Calculated properties

r2SCAN's bands fitted to HSE06's (with spin-orbit coupling) run on Ta2Au3Cu3Te8 in R3m, temperature: 600, bands: hse06, carriers: holes, doping: 19 finished: band gap used in the calculation (HSE06 with spin-orbit coupling) = 1.54 eV
DFT (r2SCAN) run on Sc3Hf4Ir4Pt3Sb7 in Imm2 finished: magnetization M = 0.0 μB/atom
DFT (r2SCAN) run on Be2Rh in I4/mmm finished: bulk modulus B0 = 187 GPa
DFT-PBEsol run on Fr2SiO3 (010) in C2/m finished: surface energy γ = 0.2 J/m2
DFT (r2SCAN) run on ZnPdMg2Ge2 (111) in P-4m2 finished: surface energy γ = 0.9 J/m2
HSE06+D3 run on Pb2Na4Sb2IBr in R3m finished: theoretical band gap Eg = 1.1 eV
r2SCAN+rVV10 run on CaMgO4 in P2_1/c finished: formation energy = -2.0 eV/atom
r2SCAN+D4 run on Bi2GeS4 in R-3m finished: atomic volume = 25 Å³ per atom
r2SCAN+rVV10 run on GaTlO2 in R32 finished: atomic volume = 15 Å³ per atom
r2SCAN+U run on YTi3O6 in Ia-3 finished: magnetization M = 0.0 μB/atom
r2SCAN+U run on TiFe2MnO6 in Pna2_1 finished: formation energy = -2.2 eV/atom
r2SCAN+DMFT at 600 K with no U on the anions run on Sm4TaN5 in C2/m, double counting: following, kelvin: 600, wavelength: 555 (remark: 4f levels left out) finished: paramagnetic gap from the DMFT optics calculation = 0.0 eV, R(555 nm) from DMFT = 14 %, optical absorption coefficient α at λ = 555 nm (DMFT) = 14.5 per μm, DMFT optical spectral weight below 0.5 eV relative to band theory = 102 %, DMFT solar absorptance of a flat metal surface = 51 %, light transmittance τv (metal film, thickness 10 nm, DMFT) = 75 %
DFT (r2SCAN) run on AgLa3 in P4/mmm finished: formation energy = -0.1 eV/atom
DFT (r2SCAN) run on LaAlN2 in P212121 finished: mass per unit volume = 5.77 g/cm³, crystal binding energy relative to isolated atoms = 5.71 eV/atom
DFT (r2SCAN) run on La4O5Te in P-3m1 finished: shear modulus = 42.1 GPa, Young's modulus E = 111 GPa
DFT (r2SCAN) run on Pr2ZnGe4 in Pnma (remark: 4f moments left out) finished: magnetization M = 0.0 μB/atom